Simulation summary

MnGa2SnN4(102) surface (I-42m, tetragonal) / DFT-r2SCAN / specific surface energy: 1.56 J/m2
OsIr3Al4 (Im-3m), (321) surface / DFT-PBEsol / specific surface energy: 2.92 J/m2
chlorofluoromethane(10-2) surface (P21, monoclinic) / r²SCAN+rVV10 / specific surface energy: 0.15 J/m2
SrSn2P2(0001) surface (R-3m, rhombohedral) / r²SCAN+rVV10 / specific surface energy: 0.33 J/m2